According to r²SCAN+rVV10, F₆PbTh in Pmn2₁ has an energy of hydrolysis to HF of 1.11 eV per H₂O. According to r2SCAN meta-GGA, F₄PbSr in P4/mmm (anion: F, start: crystal) has an energy of hydrolysis to HF of 0.91 eV per H₂O. According to r2SCAN meta-GGA, rutile F₂Zn has an energy of hydrolysis to HF of 0.24 eV per H₂O. According to r²SCAN+rVV10, F₇LaZr in P2₁/m (remark: the crystal is unstable) has an energy of hydrolysis to HF of 0.76 eV per H₂O.